Formula	System	Functional	Remark	Work function Φ of the uncoated substrate [eV]
bare Al(111)	ordered monolayer of the alkyne C6H10 (R-C≡CH → RCC* + ½ H2, R = butyl), 4.15 molecules per nm², 2 per cell	r²SCAN+rVV10 on rev-vdW-DF2 geometries	not checked against measurements	4.17
pristine (110) face of RuO2	ordered monolayer of the thiol C8H18S (R-SH → RS* + H*, R = octyl, H* on a surface anion), grafting density 2.55 molecules/nm², 1 per simulation cell	BEEF-vdW on rev-vdW-DF2 geometries	not checked against measurements; r2SCAN+rVV10's magnetism here may be an artefact	5.78
bare Au(111) surface	ordered monolayer of the phosphonic acid C6H2F5O3P (R-PO(OH)2 → RPO3H* + ½ H2, R = pentafluorophenyl), grafting density 2.75 molecules/nm², 1 per simulation cell	optB88-vdW on rev-vdW-DF2 geometries	not checked against measurements; noisy by about 0.05 eV; without the herringbone reconstruction	5.49
bare Rh(111)	ordered monolayer of the alcohol C12H26O (R-OH → RO* + ½ H2, R = dodecyl), 5.36 molecules per nm², 1 per cell	optB88-vdW on rev-vdW-DF2 geometries	not checked against measurements; noisy by about 0.05 eV	5.47
bare Pt(111) surface	ordered monolayer of the phosphonic acid C10H6F17O3P (R-PO(OH)2 → RPO3H* + ½ H2, R = 1H,1H,2H,2H-perfluorodecyl), grafting density 3 molecules/nm², 1 per simulation cell	optB88-vdW on rev-vdW-DF2 geometries	not checked against measurements; noisy by about 0.05 eV	5.99
bare Ag(111) surface	ordered monolayer of the alkyne C20H38 (R-C≡CH → RCC* + ½ H2, R = octadecyl), grafting density 5.56 molecules/nm², 2 per simulation cell	optB88-vdW on rev-vdW-DF2 geometries	not checked against measurements; noisy by about 0.05 eV	4.77
bare Ir(111)	ordered monolayer of the thiol C10H5F17S (R-SH → RS* + ½ H2, R = 1H,1H,2H,2H-perfluorodecyl), 3.14 molecules per nm², 2 per cell	r²SCAN+rVV10 on rev-vdW-DF2 geometries	not checked against measurements	5.65
bare Mo(110)	ordered monolayer of the thiol C6HF5S (R-SH → RS* + ½ H2, R = pentafluorophenyl), 4.09 molecules per nm², 2 per cell	optB88-vdW on rev-vdW-DF2 geometries	not checked against measurements; noisy by about 0.05 eV	4.85
adsorbate-free W2N(001) (tetragonal, β-Mo2N prototype)	ordered monolayer of the amine C12H27N (R-NH2 → RNH2*, R = dodecyl), grafting density 5.46 molecules/nm², 1 per simulation cell	optB88-vdW on rev-vdW-DF2 geometries	not checked against measurements; noisy by about 0.05 eV	4.24
pristine (110) face of NiAl	ordered monolayer of the carboxylic acid C7H5F9O2 (R-COOH → RCOO* + ½ H2, R = 1H,1H,2H,2H-perfluorohexyl), grafting density 2.47 molecules/nm², 2 per simulation cell	optB88-vdW on rev-vdW-DF2 geometries	not checked against measurements; noisy by about 0.05 eV	4.88
bare Ta(110) surface	ordered monolayer of the sulfonic acid C8H18O3S (R-SO3H → RSO3* + ½ H2, R = octyl), grafting density 4.35 molecules/nm², 1 per simulation cell	optB88-vdW on rev-vdW-DF2 geometries	not checked against measurements; noisy by about 0.05 eV	4.99
pristine (100) face of TiN	ordered monolayer of the sulfonic acid C6H6O3S (R-SO3H → RSO3* + ½ H2, R = phenyl), grafting density 3.74 molecules/nm², 1 per simulation cell	optB88-vdW on rev-vdW-DF2 geometries	not checked against measurements; noisy by about 0.05 eV	3.20